gas-phase dissociation AlCpMe2⁺ → AlMe2 + Cp⁺ / ωB97M-V//ωB97X-D3(BJ) (remark: not checked against measurements) / ΔE of dissociation at 0 K: 3.84 eV
gas-phase dissociation Me2CO⁺ → CH3C(O)CH2 + H⁺, parent molecule: acetone / ωB97M-V//ωB97X-D3(BJ) (remark: not checked against measurements) / ΔE of dissociation at 0 K: 8.00 eV
the gas-phase dissociation NbFCl2⁺ → NbCl2⁺ + F / ωB97M-V//ωB97X-D3(BJ) (remark: not checked against measurements) / ΔE of dissociation at 0 K: 5.62 eV
gas-phase fragmentation of precursor ion [Pt(CO)2(OH2)]⁻ (a loose complex) to product ion [Pt(CO)(OH2)]⁻ by neutral loss of CO / ωB97M-V//ωB97X-D3(BJ) (remark: not checked against measurements) / ΔE of dissociation at 0 K: 1.63 eV
gas-phase dissociation MgH(vinyl)⁻ → MgH + C2H3⁻ / ωB97M-V//ωB97X-D3(BJ) (remark: not checked against measurements) / ΔE of dissociation at 0 K: 2.51 eV
the gas-phase dissociation SnH2(NH3)⁺ → SnH(NH3) + H⁺ / ωB97M-V//ωB97X-D3(BJ) (remark: not checked against measurements) / ΔE of dissociation at 0 K: 8.94 eV
gas-phase fragmentation of precursor ion AlH(SH)⁺ to product ion AlH⁺ and neutral SH / ωB97M-V//ωB97X-D3(BJ) (remark: not checked against measurements) / ΔE of dissociation at 0 K: 3.68 eV
gas-phase dissociation MoO2(NMe2)2⁻ → MoO2(NMe2)⁻ + NMe2 / ωB97M-V//ωB97X-D3(BJ) (remark: not checked against measurements) / ΔE of dissociation at 0 K: 2.74 eV
dissociation of BCl⁻ into B and Cl⁻ in the gas phase / ωB97M-V//ωB97X-D3(BJ) (remark: not checked against measurements; more diffuse functions might bind the anion more; the ion is at best metastable) / ΔE of dissociation at 0 K: 1.62 eV
gas-phase dissociation GeMe2(iPr)⁺ → GeMe(iPr)⁺ + CH3 / ωB97M-V//ωB97X-D3(BJ) (remark: not checked against measurements) / ΔE of dissociation at 0 K: 3.46 eV
the gas-phase dissociation NbCl2⁺ → NbCl⁺ + Cl / ωB97M-V//ωB97X-D3(BJ) (remark: not checked against measurements) / ΔE of dissociation at 0 K: 4.15 eV
the gas-phase dissociation ZnH(NiPr2)⁺ → ZnH⁺ + NiPr2 / ωB97M-V//ωB97X-D3(BJ) (remark: not checked against measurements) / ΔE of dissociation at 0 K: 3.70 eV
gas-phase fragmentation of precursor ion MnO(OH)2⁺ to product ion MnO(OH)⁺ and neutral OH / ωB97M-V//ωB97X-D3(BJ) (remark: not checked against measurements; a ground state's spin is unsure; spin-contaminated) / ΔE of dissociation at 0 K: 2.61 eV
WO2(NH2) + NH2⁺ product channel in the gas-phase dissociation of WO2(NH2)2⁺ / ωB97M-V//ωB97X-D3(BJ) (remark: not checked against measurements) / ΔE of dissociation at 0 K: 5.49 eV
the gas-phase dissociation SiH3OO⁺ → SiH3O⁺ (rearranged) + O, parent molecule: silylperoxyl radical / ωB97M-V//ωB97X-D3(BJ) (remark: not checked against measurements; the ion is at best metastable) / ΔE of dissociation at 0 K: -0.61 eV
Ni(C2H4) + CO⁺ product channel in the gas-phase dissociation of Ni(C2H4)(CO)⁺ / ωB97M-V//ωB97X-D3(BJ) (remark: not checked against measurements; unsure, as CCSD(T) disagrees; the double hybrid and the other functionals disagree) / ΔE of dissociation at 0 K: 9.27 eV
the gas-phase dissociation ReCl5⁺ → ReCl4⁺ + Cl / ωB97M-V//ωB97X-D3(BJ) (remark: not checked against measurements) / ΔE of dissociation at 0 K: 1.28 eV
gas-phase dissociation Mo(CO)2(PMe3)⁻ → Mo(CO)2⁻ + PMe3 / ωB97M-V//ωB97X-D3(BJ) (remark: not checked against measurements) / ΔE of dissociation at 0 K: 1.88 eV
the gas-phase dissociation V(NMe2)2⁺ → V(NMe2) + NMe2⁺ / ωB97M-V//ωB97X-D3(BJ) (remark: not checked against measurements; a ground state's spin is unsure; the ion is taken intact, though it has a lower isomer) / ΔE of dissociation at 0 K: 5.89 eV
gas-phase dissociation Zn(acac)⁺ → Zn⁺ + acac, acac: acetylacetonato / ωB97M-V//ωB97X-D3(BJ) (remark: not checked against measurements) / ΔE of dissociation at 0 K: 4.29 eV
gas-phase fragmentation pathway [CaO]⁺ → [O]⁺ + Ca / ωB97M-V//ωB97X-D3(BJ) (remark: not checked against measurements) / ΔE of dissociation at 0 K: 11.14 eV
gas-phase dissociation SnH2Et2⁺ → SnHEt2⁺ + H / ωB97M-V//ωB97X-D3(BJ) (remark: not checked against measurements) / ΔE of dissociation at 0 K: 1.20 eV
gas-phase dissociation NbO(OMe)2⁺ → NbO(OMe)⁺ + OCH3 / ωB97M-V//ωB97X-D3(BJ) (remark: not checked against measurements) / ΔE of dissociation at 0 K: 4.66 eV
dissociation of gas-phase CrOF2⁺ into CrF2⁺ and O / ωB97M-V//ωB97X-D3(BJ) (remark: not checked against measurements; unsure, as CCSD(T) disagrees) / ΔE of dissociation at 0 K: 2.97 eV